At the vdW-DF level, a neutral Os-site vacancy (V_Os) in BaOs4Sb12 skutterudite (34 atoms/cell) shows an average DOS within approximately ±0.4 eV of the Fermi level of 0.475 states/eV per atom.
At the GGA-PBEsol level, a neutral Hf-site vacancy (V_Hf) in HfCo2P2 [P-3m1] (30 atoms/cell) shows an average DOS within approximately ±0.4 eV of the Fermi level of 0.683 states/eV per atom.
At the r2SCAN+rVV10 level, Pb incorporated on the Bi sublattice (Pb_Bi) in YbAgBi [P63mc] (1/12 substitution) (remark: doubtful: the average over energy may be far from the value at the Fermi level itself, and can even change the other way) shows an average DOS within approximately ±0.4 eV of the Fermi level of 4.452 states/eV per atom.
At the GAM level, Ag incorporated on the Mg sublattice (Ag_Mg) (site 2 of 2) in Mg4NiZn [Fmmm] (1/16 substitution) shows an average DOS within approximately ±0.4 eV of the Fermi level of 0.415 states/eV per atom.
According to HSE06, ScMn2Al4 [I4/mmm] has an average DOS within approximately ±0.4 eV of the Fermi level of 0.347 states/eV per atom, a spin polarization ratio near the Fermi energy of -30.84 % and a largest atomic spin magnetic moment of 3.523 Bohr magnetons.
At the r²SCAN level, Ga incorporated on the vanadium sublattice (Ga_V) in WV2O6 [P42/mnm] (1/8 substitution) shows an average DOS within approximately ±0.4 eV of the Fermi level of 0.294 states/eV per atom, a spin polarization ratio near the Fermi energy of 98.11 %, a total spin moment per cell of 14 Bohr magnetons and a largest atomic spin magnetic moment of 1.573 Bohr magnetons.
At the HSEsol level, hcp Ru [P63/mmc] shows an average DOS within approximately ±0.4 eV of the Fermi level of 0.605 states/eV per atom.
According to r²SCAN, La2AuZn4Al3 [P-4m2] has an average DOS within approximately ±0.4 eV of the Fermi level of 0.457 states/eV per atom.
At the N12 level, Pd5In2Ge [Pbam] shows an average DOS within approximately ±0.4 eV of the Fermi level of 0.376 states/eV per atom.
At the LDA level, Pd substituting for Pt in Sc3Pt2Au [P4/mmm] (1 in 8) shows an average DOS within approximately ±0.4 eV of the Fermi level of 0.708 states/eV per atom.
At the HISS level, a neutral Se vacancy in Sc3Se [Pnma] (32-atom cell) shows an average DOS within approximately ±0.4 eV of the Fermi level of 0.660 states/eV per atom.
At the mBEEF level, Ti3Pd3Si2Ge [P-6] shows an average DOS within approximately ±0.4 eV of the Fermi level of 0.571 states/eV per atom and a formation energy referenced to the P-62m phases of TiPdGe and TiPdSi of -4.316 meV atom⁻¹.
According to HSE06, a neutral Ta-on-Pt antisite (Ta_Pt) in Ta4Pt [I4/m] (25 atoms/cell) has an average DOS within approximately ±0.4 eV of the Fermi level of 0.611 states/eV per atom.
At the r²SCAN level, a neutral Ge-on-Ni antisite (Ge_Ni) (11-fold site) in HfNi3Ge2 [P63/mmc] (36 atoms/cell) shows an average DOS within approximately ±0.4 eV of the Fermi level of 0.475 states/eV per atom.
At the HSE06 level, TiAgAl2 [P4/mmm] shows an average DOS within approximately ±0.4 eV of the Fermi level of 0.355 states/eV per atom.
According to r²SCAN, Lu incorporated on the Sn sublattice (Lu_Sn) (10-fold site) in Pt2Sn3 [P63/mmc] (4.17% Lu doping) has an average DOS within approximately ±0.4 eV of the Fermi level of 0.306 states/eV per atom.
According to HSE06, Cu incorporated on the Pd sublattice (Cu_Pd) (next to 8 Pd and 4 Te) in Pd5Au2Te [C2/m] (1/20 substitution) has an average DOS within approximately ±0.4 eV of the Fermi level of 0.397 states/eV per atom.
According to r²SCAN, a neutral Te self-interstitial (Te_i) in Ca6LaTe8 [I4/mmm] (30 atoms/cell) (remark: doubtful: a missing or small moment may come from starting with too little spin, or none) has an average DOS within approximately ±0.4 eV of the Fermi level of 0.176 states/eV per atom.
According to SOGGA, a neutral Rh-site vacancy (V_Rh) (next to 2 Co and 10 Rh) in Rh7Co2 [P-31m] (27 atoms/cell) (remark: not the ground state) has an average DOS within approximately ±0.4 eV of the Fermi level of 1.570 states/eV per atom, a spin polarization ratio near the Fermi energy of -3.32 %, a total spin moment per cell of 14.46 Bohr magnetons and a largest atomic spin magnetic moment of 1.869 Bohr magnetons.
According to HSE12s, Pd incorporated on the Rh sublattice (Pd_Rh) in NbRh [P4/mmm] (6.25% Pd doping) has an average DOS within approximately ±0.4 eV of the Fermi level of 0.679 states/eV per atom.
At the r2SCAN+D3(BJ) level, Bi incorporated on the Sn sublattice (Bi_Sn) in NbV2Sn2S10 [P-3m1] (1/6 substitution) shows an average DOS within approximately ±0.4 eV of the Fermi level of 0.448 states/eV per atom, a spin polarization ratio near the Fermi energy of 61.23 % and a largest atomic spin magnetic moment of 1.339 Bohr magnetons.
At the vdW-DF3-opt2 level, NbNi2Cu [Pmmn] shows an average DOS within approximately ±0.4 eV of the Fermi level of 0.649 states/eV per atom.
At the HSE06 level, Pd incorporated on the Ir sublattice (Pd_Ir) (13-fold site) in Ti2Ir6B [P4/mmm] (1/24 substitution) shows an average DOS within approximately ±0.4 eV of the Fermi level of 0.285 states/eV per atom.
At the r2SCAN+SOC level, V substituting for Nb (next to 12 Co, 1 Nb and 3 W) in TaNb2WCo8 [P3m1] (1 in 6) shows an average DOS within approximately ±0.4 eV of the Fermi level of 1.413 states/eV per atom.